First-principles data

evGW0 predicts that monoclinic Cd5 F5 H6 O7 Tl1 in Pm has a calculated energy band gap of 3.39 eV. r2SCAN gives orthorhombic Al1 N3 Sc2 in Pnma a calculated energy band gap of 1.26 eV. r2SCAN predicts that orthorhombic H1 Mg2 Ni2 in Cmce has a calculated energy band gap of 0.00 eV. r2SCAN predicts that Cr3Al2Ge in P-3m1 has a calculated energy band gap of 0.00 eV.